formula & case & functional & minimum Ga–Si distance between central atom and ligand [Å] & maximum Ga–Si distance (central atom to ligand) [Å] & minimum Si-Ga-Si angle [°] & maximum bond angle θ(Si-Ga-Si) [°] \\
\hline
gaseous Ga(SiH3)3⁺ & doublet, cation of: tris(silyl)gallium & ωB97X-D3(BJ) & 2.395 & 2.520 & 81 & 142 \\